Computed values

Task: estimate the harmonic transition-state theory on optB88-vdW//rev-vdW-DF2 result for the reaction Ru(C2H5)Cp(CO)2* → Ru(cyclo[CCHCHCHCH])(C2H5)(CO)2* + H* on Ru(10-15) precovered with 8.9 NH per nm² (supercell area of 1.69 nm²) (remark: the same calculation in rev-vdW-DF2 missed its lab check on clean surfaces' barriers; may be too fast, as any rise to the separated fragments isn't counted).
Answer: log10 of the forward rate coefficient in s⁻¹ at 200 °C 3.2, log10 of the forward rate coefficient in s⁻¹ at 300 °C 5.0, log10 of the forward rate coefficient in s⁻¹ at 400 °C 6.3 and log10 γ (reaction probability per gas-phase collision with the surface, no blocking by the layer, 300 °C) -1.6